First-principles data

| Compound | Space group | Theory | Net moment [μB per atom] | measured |
|---|---|---|---|---|
| CoNi3 | I4/mmm, no. 139 | DFT-r2SCAN | 1.02 | Co0.25Ni0.75 (alloy, Fm-3m): saturation moment per atom 0.89 μB |
| Rb2KUTe4 | P2/m | r2SCAN+rVV10 | 0.00 | - |
| ZrTi4Co5 | P4/mmm | DFT-r2SCAN | 0.47 | - |
| Cs3VF6 | R-3m | r2SCAN+U | 0.20 | - |
| Tl3BaMn2F9 | P-3m1 | r2SCAN+U | 0.00 | - |
| In2CrF5 | P-1, no. 2 | r2SCAN+U | 0.38 | - |
| Ca3Ti5O12 | C2/c, no. 15 | r2SCAN+U | 0.00 | - |
| Li4MoBr6F | F-43m, no. 216 | r2SCAN+U+rVV10 | 0.00 | - |
| NaCa3RhO6 | R-3c, no. 167 | DFT-r2SCAN | 0.00 | - |
| NaPuBr6 | R-3, no. 148 | r2SCAN+U | 0.00 | - |
| TaNb6Ru5 | Cmmm, no. 65 | DFT-r2SCAN | 0.04 | - |
| NbV2Fe3 | P4/mmm, no. 123 | DFT-r2SCAN | 0.51 | - |